With DFT-r2SCAN, we obtain for the neutral point defect N(i) in hexagonal Nb2TaN3 [P-6m2] (calculated in a cell of 24 atoms) a largest atomic shift in the host crystal of 0.663 Å.
Calculations on the neutral point defect C(i) in MnP-type iron(III) phosphide [Pnma] (calculated in a cell of 32 atoms) with DFT-PBEsol yield a largest atomic shift in the host crystal of 0.418 Å.
With DFT-PBEsol, we obtain for the neutral point defect H(i) in rhombohedral NbTaLi2O6 [R3] (calculated in a cell of 40 atoms) a largest atomic shift in the host crystal of 0.264 Å.
Calculations on a neutral Cu interstitial in 2H-WTe2 [P63/mmc] (24-atom cell) with rev-vdW-DF2 yield a largest atomic shift in the host crystal of 0.337 Å.
With DFT-PBE, we obtain for the neutral point defect H(i) in tetragonal Ni2YGe2 [I4/mmm] (calculated in a cell of 25 atoms) a largest atomic shift in the host crystal of 0.165 Å.
Calculations on the neutral point defect O(i) in AlB2-type yttrium diboride (calculated in a cell of 24 atoms) with DFT-PBE yield a largest atomic shift in the host crystal of 0.435 Å.
With DFT-PBEsol, we obtain for the neutral point defect Cu(i) in trigonal ordered Mg0.5Zn0.5O [P3m1] (calculated in a cell of 36 atoms) a largest atomic shift in the host crystal of 1.109 Å.
With DFT-PBE, we obtain for the neutral point defect V(O) (site 3 of 4) in monoclinic Ga4CaO7 [C2/c] (calculated in a cell of 24 atoms) a largest atomic shift in the host crystal of 0.277 Å.
With DFT (LDA), we obtain for the neutral point defect La(i) in orthorhombic lanthanum orthotantalate (calculated in a cell of 24 atoms) a largest atomic shift in the host crystal of 0.595 Å.
With DFT-PBEsol, we obtain for a neutral H interstitial in NiB [Cmcm] (24-atom cell) a largest atomic shift in the host crystal of 0.063 Å.
Calculations on the neutral point defect Li(i) in chalcopyrite magnesium silicon arsenide (calculated in a cell of 32 atoms) with DFT-PBEsol yield a largest atomic shift in the host crystal of 0.226 Å.
Calculations on the neutral point defect V(O) (site 4 of 6) in monoclinic ordered Ga1.5Al0.5O3 [Cm] (calculated in a cell of 30 atoms) with DFT-PBE yield a largest atomic shift in the host crystal of 0.165 Å.